We ran SCAN on Cd2SnGeP2As2 (space group C2) (remark: doubtful: it includes the strain energy of another functional's geometry) and found that its mixing energy relative to CdSnPAs and CdGePAs in the I212121 structure is 3.239 meV per atom.